Computed values

Calculations on Ta2Co3Au2 (No. 166) with r²SCAN yield a states at the Fermi level per eV per atom of its element (Ta 5d) of 0.49, a states at the Fermi level per eV per atom of its element (Co 3d) of 0.45 and a states at the Fermi level per eV per atom of its element (Au 5d) of 0.10. With r²SCAN, we obtain for Cs2UTe3O12 (R-3m) a states at the Fermi level per eV per atom of its element (U 6d) of 0.038, a states at the Fermi level per eV per atom of its element (U 5f) of 0.32, a states at the Fermi level per eV per atom of its element (Te 5s) of 0.15, a states at the Fermi level per eV per atom of its element (Te 5p) of 0.015 and a states at the Fermi level per eV per atom of its element (O 2p) of 0.045.